Calculated properties

With rev-vdW-DF2, we obtain for NH3 on Ru(10-15) precovered with C7H11 (2,4-dimethylpentadienyl) at 1.2 per nm² (1.69 nm² cell, dmpd: 2,4-dimethylpentadienyl) a net QTAIM charge on the adsorbate of 0.11 e, a ΔWF on adsorption of -0.31 eV and a harmonic ν_max of the adsorbate of 3434 cm⁻¹.

Calculations on the reaction Al(C2H5)(dmap)* → Al(dmap)* + C2H5* on Al/Cu-terminated η2-CuAl(001) (axes b < c < a) (dmap: 1-dimethylamino-2-propoxide) with rev-vdW-DF2 (remark: this method puts whole depositions too far uphill) yield an energy change of the surface reaction, each species adsorbed on its own of -0.16 eV.

Calculations on InGaZnO4 (R3m) with P on 11.1% of the Zn sites (1.4×10²¹ cm⁻³) (crystal with Ga and Zn in separate layers, periodic array of neutral dopants, at the undoped r2SCAN lattice, site symmetry m, no spin-orbit coupling) with r2SCAN (remark: not checked against measurements; the host is distorted throughout the cell; another form is close in energy, and other methods may prefer it; the valence band edge is ill-defined) yield a computed P p gap-level centroid, E − E_VBM of 1.26 eV, a computed bottom of the P p level in the gap, above the valence band edge of 1.10 eV, a computed top of the in-gap P p band, measured from the valence band maximum of 1.32 eV, a degree of filling of the phosphorus p level in the forbidden gap of 100 % and a P-projected weight of the P p-derived gap state of 30 %.

Calculations on a top La atom (originally bonded to 6 O) carrying 1 tfac (the surface has 1 H on its O atoms; tfac = trifluoroacetylacetonate) on clean hexagonal La2O3(0001) surface (A = 1.20 nm² per surface cell) with r²SCAN+rVV10 yield an atoms-in-molecules (AIM) Bader charge of La of 2.10 e, a total Bader charge on the ligands of -0.87 e, an outward displacement of the La atom of -0.02 Å, a smallest bond length linking the lanthanum atom to the surface of 2.31 Å and a residual coordination number of the La atom to the surface of 6.

Calculations on the etch step (*Si)CH3 + *Si-H → *Si-*Si + CH4(g) (CH4 leaving, with a neighbour's H; once the site has reacted with 2 H2) on H/4H-SiC(000-1) at a coverage of one H on every surface C site (0.98 nm² slab model) with RPBE//r²SCAN+rVV10 (remark: r2SCAN+rVV10 missed its lab check on barriers; may include the relief of strain in an etched pit; on the hexagonally stacked one of this polytype's two terraces; other bonds change too) yield a reverse activation energy relative to the adsorbed products of 2.67 eV.

With r²SCAN+rVV10, we obtain for a gain peak (mostly the symmetric C-H stretch of CH3 bonded to Al) in the infrared difference spectrum (after less before, reacting groups only, field normal to the surface, 20 cm-1 line width) of the step O-SiMe3* + Al2Me6 → O-Al2Me5* + SiMe4 (earlier: SiMe3(NMe2) binds at O-H and loses NMe2 as HNMe2) on hydroxylated α-Al2O3(0001) (15.3 bridging OH/nm²) (A_cell = 1.4 nm²) (remark: not checked against measurements; the product may have lower forms) an IR intensity gained per cell (single-line equivalent at equal height) of 11 km/mol.

With r²SCAN+rVV10, we obtain for the reaction GeCl2(g) → GeCl2* (addition to dangling bonds; the Ge atom bridges the two sites) at the two atoms of one dimer (bare Ge and bare Ge) on otherwise chlorine-terminated Ge(001) 2x1 surface (lateral cell area of 2.56 nm²) (remark: one of the step's bonds has already formed) a zero-point energy correction to the adsorption energy before reaction of 0.03 eV.

With r²SCAN molecular dynamics, we obtain for the recoil ejection of MoCl2 from the surface of monolayer of MoS2, then modified (S replaced by Cl: 2.9 per nm²) (kick along the outward normal to the group MoCl2 as a whole with ligands that it shared with its neighbours, which has 4 Mo-S and 4 Cl-Mo bonds to the surface and whose Mo lies 1.90 Å below the highest atom, 1.40 nm² cell at 0 K, one trajectory after a recoil of 13.12 eV) a surface-normal KE of MoCl2 at 159.54 fs of 1.51 eV, a surface-normal KE of MoCl2 at 199.58 fs of 1.16 eV, a surface-normal KE of MoCl2 at 242.05 fs of 0.89 eV and a surface-normal KE of MoCl2 at 297.26 fs of 0.74 eV.

With r²SCAN on HSE06 geometries, we obtain for Ga on Hf's site next to Sc on Hf's site in HfZrO4 [Pc] (polar orthorhombic phase, Hf and Zr in alternate (001) planes, charge -1, spin 1/2, about C1 symmetry, nucleus: Zr with 7 O at 2.02 to 2.34 Å, 2.34 Å from the atom with the most spin) (remark: this charge is never the stable one; the isotropic part is numerically unsure by about 3 MHz; the isotropic part lacks core polarization; in a test radical the isotropic part was over 25% off the all-electron value) an isotropic hyperfine parameter a for zirconium-91 of 5.28 MHz.

Calculations on an O atom (bonded to 2 In and 2 Ga; 2.73 Å from the defect) at an O vacancy holding one H (charge +1; as H on metal; the missing O was bonded to 1 In and 2 Ga; nearest metals Ga at 1.6 Å, Ga at 2.8 Å, In at 2.8 Å, In at 2.9 Å and Zn at 3.2 Å) in amorphous mixed oxide of indium, gallium and zinc in the atomic proportions 1:2:1 with LAK on r²SCAN geometries (remark: such values missed their lab check; a learned potential made the glass) yield a ¹⁷O quadrupole coupling C_Q (eQV_zz/h) of 3.28 MHz.

With RPBE//r²SCAN+rVV10, we obtain for the etch step *WCl2 + *Cl → WCl3(g) (the W is an adatom, and takes Cl from the terrace) on Cl-covered W(110) (0.9 Cl atoms per nm² on the terrace) (A = 1.13 nm² per surface cell) (remark: not checked against measurements; a higher saddle may lie on the way) an activation energy of 1.21 eV and a reverse activation energy from the adsorbed products of 0.58 eV.

Calculations on the reaction Al(CH3CH(CH2)CH3)2(acac)* → Al(CH3CH(CH2)CH3)(acac)* + CH3CH(CH2)CH3* on Al-terminated NiAl(100) (acac: acetylacetonate) with rev-vdW-DF2 (remark: this method puts whole depositions too far uphill) yield an energy change of the surface reaction, each species adsorbed on its own of -0.68 eV.

With PBEsol, we obtain for the band of the antisymmetric C-H stretch of CH2 bonded to C and Zn (mixed with the antisymmetric C-H stretch of CH3 bonded to C; one mode per cell) at the reacting site after the step ZnEt2 → ZnEt* + Et* on bare Mo(110) (1.1 nm² cell) (remark: such values missed their lab check in r2SCAN+rVV10; the product may have lower forms) a vibrational frequency in the harmonic approximation of 2991 cm⁻¹.

Calculations on vanadium at the gallium position in β-gallium oxide [No. 12] (lowest-energy structure taken separately for each charge) with HSE06 (remark: not checked against measurements) yield a lowest of the three principal elastic dipole components, charge +2, Fermi level pinned to the VBM (positive = lattice dilation) of 0.3 eV, an intermediate principal double-force moment of the defect (elastic dipole, positive = expansive), charge +2, Fermi level at the top of the valence band of 2.7 eV and a largest elastic dipole eigenvalue at charge +2, Fermi energy at the valence-band maximum (positive if the lattice expands) of 4.0 eV.

Calculations on Pd migration by the vacancy mechanism in TaN [P-62m] (on Ta's site, paired with a vacancy of Ta, rich limits set by the pure elements or spontaneous vacancies, ignoring other compounds) with PBEsol on r²SCAN geometries (remark: the same calculation in r2SCAN missed its lab check; may not be converged with the cell's size; diffusion in real samples may be far faster) yield a Q with thermal equilibrium vacancies (Ta-rich limit) of 6.78 eV and a Q with thermal equilibrium vacancies (N-rich limit) of 4.09 eV.

With G0W0 from r²SCAN + r²SCAN relaxation energies, we obtain for bismuth at the selenium position in ordered ZnSe0.25S0.75 [No. 215] (ordered alloy) (remark: spin-orbit coupling matters here, and is left out; the host's gap may be too narrow; not converged with the cell's size; not checked against measurements) a (0/-) thermodynamic transition level above the valence band edge of 1.76 eV.

Calculations on an F atom (in ClF2; bonded to Cl; F-Cl 1.64 Å) of reacted ClF3 (split into ClF2 (on O) and F (on Ti)) on bare, unpassivated (101) surface of the anatase polymorph of TiO2 (adsorbate coverage of 0.86 per nm²) with r²SCAN ΔSCF on r²SCAN+rVV10 geometries (remark: not checked against measurements; other products may be lower) yield an initial-state term of the F 1s core-level binding-energy shift relative to F with an Cl neighbour in gaseous ClF3, averaged over 3 such atoms of 1.03 eV.

With HISS, we obtain for the F_O defect in a-In-Ga-O (In/Ga = 2/1) (n-type limit (E_F at the CBM), ½F2 and ½O2 reservoirs, O site with pre-defect bonds to In of 2.12, 2.15, 2.24 and 2.26 Å) (remark: a learned potential made the glass; not checked against measurements; one site in one model; it settled at another place or with other bonds; includes a lasting rearrangement of the glass) an energy of formation for charge state +1 of -1.27 eV.

Calculations on osmium at the aluminum position in aluminum nitride (AlN) (charge +2, spin 1/2, about Cs symmetry, nucleus: Al with 4 N at 1.87 to 1.95 Å, 3.25 Å from the atom with the most spin, mean of 2 alike) with HSE06 (remark: the isotropic part lacks core polarization) yield a ²⁷Al isotropic hyperfine coupling constant of 6.19 MHz and an axial part b of the aluminum-27 hyperfine interaction (A∥ = A_iso + 2b) of 1.97 MHz.

Calculations on the etch step (*O)SiF3 + CF4(g) → *OCF3 + SiF4(g) (CF4 breaking the last Si-O back bond; once the site has reacted with 1 HF) on fluorine-terminated (0001) surface of α-quartz SiO2 (9.7 F atoms per nm²) (1.44 nm² slab model) with transition-state theory on HSE06-D3(BJ)//r²SCAN+rVV10 (remark: r2SCAN+rVV10 missed its lab check on barriers) yield a log₁₀[r(1 Torr, 25 °C)/s⁻¹] for reaction from the gas phase (r per free site) of -77.0, a log₁₀[r(1 Torr, 250 °C)/s⁻¹] for reaction from the gas phase (r per free site) of -43.7, a log₁₀[r(1 Torr, 600 °C)/s⁻¹] for reaction from the gas phase (r per free site) of -25.8 and a log₁₀[k(25 °C)/s⁻¹] for reaction from the adsorbed complex of -68.7.

With HSE06 on r²SCAN geometries, we obtain for a Zn atom (bonded to 3 O; to 4 O without the defect; 2.19 Å from the defect) at an O vacancy (charge +2; the missing O was bonded to 1 Ga and 3 Zn; nearest metals Ga at 2.1 Å, Zn at 2.2 Å, Zn at 2.3 Å, Zn at 2.4 Å and Zn at 3.7 Å) in amorphous Ga-Zn-O with Ga:Zn = 1:1 (remark: such values missed their lab check; a learned potential made the glass) a C_Q (e²qQ/h) of ⁶⁷Zn of 56.5 MHz.

Calculations on a Si DB backed by three Si atoms near the Si(001)/HfO2 interface (0.7 Å into the Si from interface 2, the lower (001) face of Si against HfO2, total charge 0, reaction: among the atoms of Si-H + HCl, a step that breaks Si-H, O-H and Hf-Cl and forms Si-Cl, Hf-Cl, Hf-H and H-H) with HSE06 (remark: one path at one site in one model; not checked against measurements) yield an E(initial) w.r.t. isolated passivated site (q = 0) + gas-phase HCl of -0.10 eV and a product-state energy referenced to the isolated neutral passivated defect and gaseous HCl of -0.24 eV.

Calculations on a near-interface Ga vacancy, Al2O3 on (110) In0.5Ga0.5As (9.1 Å into In0.5Ga0.5As from interface 2, lower (110) face of In0.5Ga0.5As against Al2O3, site bonded to 4 As) with HSE06 (remark: one site in one model; a metastable level; this method missed its lab check; includes rebonding) yield a defect level above the In0.5Ga0.5As VBM for a change of charge from -2 to -3 with atoms frozen in the initial-state geometry of 0.76 eV, a reorganization energy in the final charge state, q = -2 → -3 of 0.38 eV and a ΔQ between the relaxed geometries of charge states -2 and -3 of 9.4 amu^½ Å.

Calculations on the reaction Ta(Cp)* → Ta* + (Cp)* on Si-terminated TaSi2(10-12) precovered with 15.7 Si per nm² (1.53 nm² cell) with harmonic transition-state theory on r²SCAN+rVV10//rev-vdW-DF2 (remark: the same calculation in rev-vdW-DF2 missed its lab check on clean surfaces' barriers; the surface itself rearranges; the layer has a lower arrangement that the search missed; the layer is metastable; DFT didn't follow the whole path) yield a lg(k_fwd/s⁻¹) at 200 °C of -24.6, a lg(k_fwd/s⁻¹) at 300 °C of -18.0 and a lg(k_fwd/s⁻¹) at 400 °C of -13.3.

With r2SCAN, we obtain for nitrogen at the oxygen position paired with indium at the tin position in rutile tin dioxide (charge +4, C1 symmetry, local vibrational mode: the highest of 4, mainly a stretch of O-N) (remark: its lab check passed, but had no case like this) a change in harmonic vibrational frequency on ¹⁵N labelling of the ¹⁴N atom of the defect of -22.0 cm⁻¹ and a Δω_harm (¹⁶O → ¹⁸O at an O site 1.26 Å from the defect N) of -26.0 cm⁻¹.

With HISS, we obtain for N_O defect near the interface between amorphous HfO2 and the amorphous In2O3 beneath it (within non-crystalline In2O3, 5.5 Å from interface no. 1) (remark: one site in one model; the glass itself may hold the carrier; includes a wider rearrangement of the stack; a lower state of another sort isn't counted; an unsure charge correction; the same calculation in HSE06 missed its lab check) a +7/+5 CTL referenced to the VBM of amorphous In2O3 of 1.97 eV and a +5/+4 CTL referenced to the VBM of amorphous In2O3 of 2.96 eV.

Calculations on sodium diffusion via vacancies in zirconium diboride (ZrB2) [No. 191] (Zr-substitutional, in a pair with V_Zr, rich limits at Δμ_i = 0 or zero vacancy formation energy, whichever is reached first, without other compounds) with PBEsol on r²SCAN geometries (remark: the same calculation in r2SCAN missed its lab check; may not be converged with the cell's size; a lower, disordered structure isn't counted; diffusion in real samples may be far faster) yield a Q with thermal equilibrium vacancies (Zr-rich limit) of 11.22 eV and a Q with thermal equilibrium vacancies (B-rich limit) of 7.97 eV.

Calculations on cyclo[CH2CH2CH2CH2CH2CH] adsorbed on Ir(100) with rev-vdW-DF2 yield a net QTAIM charge on the adsorbate of 0.02 e, a change in work function due to adsorption of one adsorbate per 1.19 nm² of -0.86 eV and a harmonic ν_max of the adsorbate of 2972 cm⁻¹.

With r2SCAN, we obtain for a pair of substitutional Rh and F atoms on the Cu sublattice of copper (Cu) [No. 225] (pair at r = 4.33 Å, sites 4.37 Å apart in the undistorted lattice, 1 matrix atom neighbouring both, periodic cell of 108 sites) a change in total relaxation volume on association of the two defects of 0.0 Å3, a largest shift in position of any host atom of 0.06 Å, a QTAIM atomic charge q(Rh) of -0.42 e, a d_min(Rh-Cu) of 2.54 Å, an offset Δr(Rh) from the lattice site of 0.01 Å and a QTAIM atomic charge q(F) of -0.75 e.

With HSE06 on r²SCAN geometries, we obtain for an O atom (bonded to 2 Ga and 1 Zn; 3.40 Å from the defect) at an O vacancy holding one H (charge +1; as H on metal; the missing O was bonded to 1 Ga and 2 Zn; nearest metals Ga at 1.9 Å, Zn at 1.9 Å, Zn at 2.5 Å, Ga at 3.3 Å and Zn at 3.4 Å) in amorphous mixed oxide of indium, gallium and zinc in the atomic proportions 1:1:2 (remark: such values missed their lab check; a learned potential made the glass) a ¹⁷O quadrupole coupling C_Q (eQV_zz/h) of 5.01 MHz.

With r²SCAN+rVV10, we obtain for ZrO2:(Mg,Nb) in the polar Pca2₁ phase, on 6.25% and 12.5% of cation sites respectively (zero pressure, one Zr26Nb4Mg2O64 SQS) (remark: not checked against measurements) an a-axis lattice constant of 5.255 Å, a b of 5.027 Å and a cell length c of 5.061 Å.

With r²SCAN+rVV10//rev-vdW-DF2, we obtain for MoF6 adsorbed on Si-terminated Mo3Si(110) precovered with 7.4 Cl per nm² (1.35 nm² cell) (remark: the same calculation in rev-vdW-DF2 missed its lab check on clean surfaces; the layer rearranges into a higher form than its reference, and a lower one may exist) an adsorbate binding energy (negative = attractive) of -1.38 eV and a coverage-induced change in adsorption energy from the clean surface (positive if weaker) of 1.20 eV.